Computed values

Compound, System, Functional, Remark, Activation energy of the forward reaction [eV]
trivalent carbon defect bonded to three silicon atoms near the interface of SiO2 on the polar faces of 4H-SiC, "0.8 Å into the 4H-SiC from interface 2, the C face, (000-1), of 4H-SiC against SiO2, total charge -1, reaction: C-H + H in a bond of the channel → bare C + H2", r²SCAN, "one path at one site in one model; the bonds that change differ from those named; an end point may not be fully relaxed; a higher saddle may be missing; more than one step, with one saddle converged; the reactants have a lower arrangement; the same calculation in HSE06 missed its lab check", 0.55